- L12 NbIr3 (111)/aragonite-type NdBO3 (011): r2SCAN+rVV10 with HSE06 band edges (remark: this method failed a lab check: a barrier's change between two metals on one substrate; 4f levels left out) electron barrier 3.35 eV, hole barrier 3.07 eV
- FeB-type ZrGe (110)/cubic LiBr (100): r2SCAN+rVV10 with HSE06 band edges (remark: this method failed a lab check: a barrier's change between two metals on one substrate) electron barrier 2.34 eV, hole barrier 3.79 eV
- Cu (001)–MgSiN2 (100) interface: r2SCAN+rVV10 with HSE06 band edges electron barrier 3.28 eV
- monolayer MoSSe (S side down) on WSi2(110): r2SCAN+rVV10 with HSE06 band edges (remark: this method failed a lab check: a barrier's change between two contacts, against spectra) electron barrier 0.439 eV, hole barrier 1.508 eV